Simulation summary

Bi2AuMg6(10-10) [P-62m, #189], thickness t = 13.2 Å
functional: r²SCAN+SOC
DOS near E_F (about ±0.2 eV): 0.157 states/eV per atom

Heusler ScPd2Al [Fm-3m]
functional: vdW-DF-cx
DOS near E_F (about ±0.2 eV): 0.481 states/eV per atom
avg. Fermi velocity v_F: 6.335 10⁵ m/s